rev-vdW-DF2//r²SCAN+rVV10 predicts that the etch step *Al + *Br → AlBr(g) (the Al is an adatom, and takes Br from the terrace) on Al(111) with 0.9 Br per nm² on its terrace (1.10 nm² cell) (remark: not checked against measurements) has an energy change of reaction through to fully separated products of 1.02 eV, a ΔE to the adsorbed final state, prior to desorption of -0.22 eV, an energy change on desorption of the gaseous product of 1.24 eV, an E_rxn to the adsorbed product (lowest-energy configuration found) of -0.40 eV and a desorption energy of the gaseous product from its lowest adsorbed form found of 1.42 eV.

r²SCAN+rVV10 predicts that the etch step (*Si)3SiBr + HBr(g) → (*Si)2SiBr2 + *SiH (HBr breaking the Si-Si back bond) on Si(111) with a monolayer of H (one on each outermost Si atom) (1.15 nm² supercell) (remark: not checked against measurements; other bonds change too) has an energy of reaction (infinitely separated reactants to product) of 0.42 eV.

optB88-vdW//r²SCAN+rVV10 predicts that the reaction [C11H19O2]* + HfCp(NMe2)3 → NMe2* + [C11H19O2]Hf(C5H5)(NMe2)2* (HfCp(NMe2)3 = (cyclopentadienyl)tris(dimethylamido)hafnium) at a full inhibitor layer of 2,2,6,6-tetramethyl-3,5-heptanedione (enol) (bound by Hthd → C11H19O2* + ½ H2; 1.3 per nm²) on clean Cu(111) (1.48 nm² surface unit cell) (remark: not checked against measurements; a product has no bond to the surface, and might desorb) has a reaction energy before product desorption, relative to the separated reactants of -2.00 eV.

optB88-vdW//r²SCAN+rVV10 gives the reaction O-H* + MoO2Cl2 → O-MoOCl2(OH)* on 4H-SiC(0001) with 1 ML of OH (one atop each surface Si) (0.98 nm² surface unit cell) (remark: not checked against measurements; on the hexagonally stacked one of this polytype's two terraces) a reaction energy before product desorption, relative to the separated reactants of -0.18 eV.

optB88-vdW//r²SCAN+rVV10 gives the reaction [C7H5O]* + HfCl4 → Cl* + [C7H5O]HfCl3* at a full inhibitor layer of benzaldehyde (bound by benzaldehyde → C7H5O* + ½ H2; 2.5 per nm²) on bare Ru(0001) (1.57 nm² cell) (remark: not checked against measurements) a reaction energy before product desorption, relative to the separated reactants of -1.21 eV.

RPBE//rev-vdW-DF2 predicts that the reaction Al(CH3CH(CH2)CH3)* + H* → Al* + CH3CH(CH3)CH3* on Al/Ni-terminated NiAl(110) (remark: this method puts whole depositions too far uphill) has an energy of reaction with all species adsorbed separately of 0.60 eV.

RPBE//rev-vdW-DF2 gives the step in which adsorbed CH3CHC(O)CHCHC and adsorbed O react to give adsorbed CH2CHC(O)CHCHC and adsorbed OH on Rh(211) (remark: not checked against measurements) an energy of reaction with all species adsorbed separately of -0.27 eV.

r²SCAN+rVV10 gives the reaction SiH2* → SiH* + H* (decomposition of an adsorbed fragment; the group's H moves to a surface Si atom that is two bonds from its site) bridging the two atoms of one dimer (Si and Si) on otherwise bare Si0.5Ge0.5(001)-2×1 surface, biaxially strained by −2.0% to match the in-plane lattice of Si (surface cell area 2.36 nm²) (remark: not checked against measurements; one random arrangement of the alloy) a reaction energy (negative = exothermic) of 0.12 eV.

HSE06-D3(BJ)//r²SCAN+rVV10 gives the reaction SiH2Cl* → SiH* + HCl(g) (elimination from an adsorbed fragment; the group's Cl leaves with one of its own H atoms) at two bonded surface atoms (Ge-SiH2Cl and Ge-H) on H/Ge(110) surface, H-covered everywhere but the reaction site (surface cell area 1.36 nm²) (remark: not checked against measurements) a net reaction energy to the desorbed, separated products of 2.79 eV, an energy change of reaction up to the adsorbed products of 2.46 eV and a ΔE_des of the gaseous product of 0.33 eV.

r²SCAN+rVV10//rev-vdW-DF2 gives the reaction Ti(CH3)2Cp2* → Ti(cyclo[CCHCHCHCH])(CH3)2(Cp)* + H* on Si-terminated C49-TiSi2(021) (axes a < c < b) (remark: this method puts whole depositions too far uphill) an energy of reaction with all species adsorbed separately of -0.13 eV.

r²SCAN+rVV10//rev-vdW-DF2 predicts that CHC* → C2* + H* on Ni(111) (remark: not checked against measurements) has an energy of reaction with all species adsorbed separately of 0.42 eV.

ωB97M-V//r²SCAN+rVV10 gives the reaction [C7H17NO2Si]H* + HfCl4 → [C7H17NO2Si]HfCl3* + HCl at a full inhibitor layer of (3-aminopropyl)triethoxysilane (bound by APTES + H* → SiC7H18NO2* + C2H6O; 1.4 per nm²) on a-SiO2 slab with 4.1 surface OH per nm² (1.45 nm² surface unit cell) (remark: not checked against measurements; one patch of a glass that a learned potential made; the slab has a lower form) an E(separated products) − E(separated reactants) of 0.72 eV.